Calculated properties

- TeSe₂ (space group No. 5), neutral V(Se), 24-atom supercell: GW (G0W0 from r²SCAN) computed widest gap near the Fermi level 0.868 eV, computed gap between filled and empty levels 0.868 eV